Calculated properties

r²SCAN+rVV10 with HSE06 band edges predicts that a vacancy on the F sublattice in SnB2O3F2 in P31m (at the chemical potential limit most favorable to the defect) (remark: further charges may be stable) has a formation energy with Fermi level in mid gap of 0.99 eV.
r²SCAN with HSE06 band edges predicts that In on the W site in In6WO12 in R-3 (remark: further charges may be stable) has a transition level above valence band (+1/0) of 0.69 eV, a transition level below conduction band (+1/0) of 3.01 eV, a transition level above valence band (0/-3) of 1.50 eV and a transition level below conduction band (0/-3) of 2.20 eV.
HSE06 hybrid DFT gives a random alloy of Hg0.633Ge0.367Te in F-43m (remark: The cell didn't keep the structure that is given, since its atoms moved up to 1.7 Å from their sites and it was strained by 25%, so its values are those of a distorted form) a computed band gap of 0.84 eV.
r2SCAN meta-GGA gives a (11-20)-oriented surface of apatite-type Ba5(PO4)3F (terminated by a half layer of Ba4F2 over O, from the bulk band edges) an ionization potential of 5.40 eV.
HSE06 hybrid DFT predicts that an As dopant on a Zr site in ZrO2 in Pca2_1 has a transition level above valence band (+1/-1) of 2.53 eV and a transition level below conduction band (+1/-1) of 2.98 eV.
r²SCAN+rVV10 with HSE06 band edges gives a N dopant on a Se site in SiSeS in P2_1/c (remark: further charges may be stable) a transition level above valence band (0/-1) of 1.09 eV and a transition level below conduction band (0/-1) of 2.60 eV.
r²SCAN+rVV10 with HSE06 band edges gives a Li dopant on a Zn site in ordered ZnSnAs1.5P0.5 in C2 a transition level above valence band (0/-1) of 0.02 eV and a transition level below conduction band (0/-1) of 0.95 eV.
r²SCAN with HSE06 band edges predicts that Mg vacancy in K2MgH4 in I4/mmm has a transition level above valence band (+2/0) of 1.77 eV, a transition level below conduction band (+2/0) of 2.74 eV, a transition level above valence band (0/-2) of 2.96 eV and a transition level below conduction band (0/-2) of 1.55 eV.
r2SCAN meta-GGA gives an oxygen–titanium divacancy (V_O–V_Ti) in anatase TiO2 in I4_1/amd (remark: the host may rearrange around v_O–v_Ti(+2); a lower state of v_O–v_Ti(+2) may be missing; the host may rearrange around v_Ti(0)) a binding energy (positive if they attract) (v_O(+2) + v_Ti(0) → v_O–v_Ti(+2)) of 0.32 eV.
r²SCAN with HSE06 band edges gives H in an interstitial position in Cu2CdGeSeS3 in Cm a transition level above valence band (+1/-1) of 1.15 eV and a transition level below conduction band (+1/-1) of 0.26 eV.
r2SCAN meta-GGA predicts that the vacancy-O pair (V_Si–O_i) in diamond cubic Si has a transition level above valence band (+1/0) of -0.10 eV and a transition level above valence band (0/-1) of 0.62 eV.
HSE06 hybrid DFT gives a Mg dopant on a Ga site in monoclinic Ga2O3 (remark: shallow levels aren't counted) a highest stable charge of 1 e and a lowest stable charge of -1 e.
r²SCAN with HSE06 band edges predicts that Cu on Si's site in Si2ON2 in Cmc21 has a unpaired electrons (charge +1) of 2, a unpaired electrons (charge 0) of 3, a unpaired electrons (charge -1) of 2, a unpaired electrons (charge -2) of 1 and a unpaired electrons (charge -3) of 0.00.
r2SCAN meta-GGA predicts that Ti2Ta2C3 in C2/m has a nearest neighbours (Ti–C) of 2.11 Å and a nearest neighbours (Ta–C) of 2.14 Å.
r²SCAN with HSE06 band edges predicts that a Cl dopant on an O site in M'-LuTaO4 in P2/c (at (x, y, z) = (0.25, 0.08, 0.59), Wyckoff 4g) (remark: further charges may be stable) has an emission width at 300 K (hole capture at charge 0) of 0.61 eV.
r²SCAN+rVV10 with HSE06 band edges gives a F dopant on a S site in Ba3Sb2S7 in C2/c (8f position, fractional coordinates 0.25, 0.1, 0.63, synthesis conditions most favouring the defect) (remark: further charges may be stable) a formation energy with Fermi level in mid gap of 1.11 eV.